Computed values

(0 1 0) orthorhombic Li2S surface in Pnma, 3.8 Å thick film by HISS => calculated lowest direct band-gap energy E_dir 3.872 eV
In2O3 in R-3 by r2SCAN meta-GGA => calculated lowest direct band-gap energy E_dir 1.828 eV [experiment: In2O3 (Ia-3): band gap = 2.7 eV]
Sc6TeO12 in R-3, (11-20) surface, 9.2 Å film by HSE06 hybrid DFT => calculated lowest direct band-gap energy E_dir 4.659 eV
(1 0 0) orthorhombic MgHg2SSe2 surface in Cmc21, 12.7 Å thick film by DFT-LDA => calculated lowest direct band-gap energy E_dir 1.056 eV
(11-20) rhombohedral ordered Mg0.5Cd0.5Te surface in R3m, 6.9 Å thick film by HSE12 => calculated lowest direct band-gap energy E_dir 2.957 eV
(0 1 0) monoclinic NaAuSe2 surface in P21/c, 16.7 Å thick film by HISS => calculated lowest direct band-gap energy E_dir 1.020 eV
orthorhombic InSbTe3 in Pnma, ultrathin sheet, layer number N = 1 by HISS => calculated lowest direct band-gap energy E_dir 1.651 eV, harmonic mean of the directional hole effective masses 0.339 m₀
K2Pb2Ge2O7 in P-3, (10-10) surface, 15.0 Å film by HSE06 hybrid DFT => calculated lowest direct band-gap energy E_dir 3.814 eV